Calculated properties

crystal & system & theory & remark & net growth per cycle (GPC) of Mo at 100 °C [atoms/nm²] \\
\hline
Mo(110) surface under thermal ALD of Mo with MoCl$_5$, HI and H$_2$ supplied in turn & doses: 10 Pa for 2 s then 100 Pa for 10 s then 100 Pa for 10 s, with 5 s purges & a mean-field microkinetic model on r²SCAN+rVV10//rev-vdW-DF2 (worse than guessing on published processes) & this model missed its lab check; no growth of Mo, with solid MoI2 favoured; that may be false, as this functional puts deposition too far uphill & 0.00 \\